Calculated properties

crystal & symmetry & case & functional & result & lab value \\
\hline
Zn7S4Se3 & R3m & R3m order with 14% unlike pairs & r²SCAN & enthalpy of formation -0.91 eV/atom & - \\
R-phase BiFeO₃ & - & (0001) in-plane biaxial strain of +1.5% & PBE+U & largest local magnetic moment (spin contribution) 4.132 μB & unstrained BiFeO3 (perovskite, R3c): ordered moment 3.7 μB (for Fe, neutron diffraction) \\